DFT results

With DFT (PBEsol), we obtain for Ag substituting for Pt in L11 PtCu (R-3m) (25% Ag) a D(E) averaged from about 0.4 eV below to about 0.4 eV above E_F of 0.464 states/eV per atom.
With DFT (PBE), we obtain for a neutral O vacancy (V_O) (site 2 of 4) in monoclinic RhIr3O8 (P2/m) (24-atom cell) a D(E) averaged from about 0.4 eV below to about 0.4 eV above E_F of 0.538 states/eV per atom.